GW (G0W0@r2SCAN) run on MgGaCl3 [R3m] finished: theoretical E_gap = 6.5 eV